{"formula": "Fm-3m LaS(100) on I41/a HfGeO4(001)", "xc": "r2SCAN+rVV10", "remark": "this method failed a lab check: work of separation", "interfacial work of separation [J m⁻²]": 1.88}
{"formula": "interface between Bi(0001) and Ti-terminated PbTiO3(100)", "xc": "r2SCAN+rVV10", "remark": "this method failed a lab check: a work of adhesion's change between two substrates", "interfacial work of separation [J m⁻²]": 0.42, "Wad (capped at 2γ_metal) [J m⁻²]": 0.42}
{"formula": "P4/mbm Nb3B2(100) on F-43m GaSb(110)", "xc": "r2SCAN+rVV10", "remark": "this method failed a lab check: work of separation", "interfacial work of separation [J m⁻²]": 2.51}
{"formula": "interface between Ag(001) and PtCoO2(01−12)", "xc": "r2SCAN+rVV10", "interfacial work of separation [J m⁻²]": 1.64, "Wad (capped at 2γ_metal) [J m⁻²]": 1.64, "Young contact angle θY [deg]": 74, "interface distance d_int [angstrom]": 1.95}
{"formula": "interface between Ir(111) and Sc2O3(110)", "xc": "r2SCAN+rVV10", "remark": "this method failed a lab check: a work of adhesion's change between two substrates", "interfacial work of separation [J m⁻²]": 1.54, "Wad (capped at 2γ_metal) [J m⁻²]": 1.54, "Young contact angle θY [deg]": 118}
{"formula": "Cr(110) on YAlO3(100) (orthorhombic perovskite structure)", "xc": "r2SCAN+rVV10", "remark": "this method failed a lab check: a work of adhesion's change between two substrates", "interfacial work of separation [J m⁻²]": 2.09, "Wad (capped at 2γ_metal) [J m⁻²]": 2.09, "Young contact angle θY [deg]": 110}
{"formula": "orthorhombic V2B3(010)/hcp Lu(0001)", "xc": "r2SCAN+rVV10", "interfacial work of separation [J m⁻²]": 3.73, "shortest interatomic distance across the interface [angstrom]": 2.70, "contact potential difference Φ(film) − Φ(substrate) [eV]": 0.58}
{"formula": "monoclinic TaSb2(20-1)/orthorhombic YAlO3(001)", "xc": "r2SCAN+rVV10", "remark": "this method failed a lab check: work of separation", "interfacial work of separation [J m⁻²]": 0.60}